tetragonal Co8Ge(100) [I4/mmm, no. 139]
functional: r²SCAN
surface energy σ: 2.24 J/m2

monoclinic Sn5O6 [P2_1, no. 4]
functional: r²SCAN
cell volume per atom: 18.6 Å3/atom

rhombohedral Hf2Al4Si2C7 [R-3m, no. 166]
functional: r²SCAN
bulk elastic modulus: 200 GPa

Ti2GaAl [P4/mmm], (111) surface
functional: r²SCAN
work function φ: 4.33 eV